{"formula": "platinum diselenide", "sg": "R-3m", "case": "ultrathin sheet, 2 layers", "xc": "HSEsol", "remark": "doubtful: this k-mesh is coarse for a metal", "ionization potential [eV]": 5.81}
{"formula": "GaNa4I5", "sg": "C2/m", "case": "(100) face, 13.1 Å film", "xc": "HISS", "ionization potential [eV]": 5.79}
{"formula": "Ba4N2HBr", "sg": "R-3m", "case": "(11-20) surface, 4.0 Å film", "xc": "DFT-HSE06", "ionization potential [eV]": 2.63}
{"formula": "TeSO4", "sg": "Ima2", "case": "(100) face, 9.9 Å film", "xc": "BEEF-vdW", "ionization potential [eV]": 6.57}
{"formula": "CdZn2SeTe2", "sg": "I-4m2", "case": "(100) surface, 6.4 Å film", "xc": "TASK", "ionization potential [eV]": 5.39}
{"formula": "ZnSnSeTe", "case": "neutral vacant zinc site in a sheet, 36-atom cell", "xc": "HISS", "remark": "doubtful", "ionization potential [eV]": 6.52}
{"formula": "K2NiF4-type Ca2SiO4", "sg": "I4/mmm", "case": "(100) surface, 7.1 Å film", "xc": "DFT-r2SCAN", "ionization potential [eV]": 4.20}
{"formula": "Zn3CdO4", "sg": "I-42m", "case": "(100) face, 9.4 Å film", "xc": "DFT-HSE06", "ionization potential [eV]": 7.18}
{"formula": "Sr2AsI", "case": "thin (11-20)-oriented layer, about 9 Å thick (on the ordered crystal's own axes), with N for the outermost As", "xc": "rev-vdW-DF2", "ionization potential [eV]": 2.90}
{"formula": "Pt3S2Se4", "case": "ultrathin sheet", "xc": "DFT (LDA)", "ionization potential [eV]": 5.97}
{"formula": "PdSrTe", "sg": "I4_1md", "case": "(110) face, 14.1 Å film", "xc": "optB88-vdW", "ionization potential [eV]": 3.86}
{"formula": "Sn2GeSe6", "sg": "C2/m", "case": "ultrathin sheet, 1 layer", "xc": "PBEsol+D3", "ionization potential [eV]": 5.72}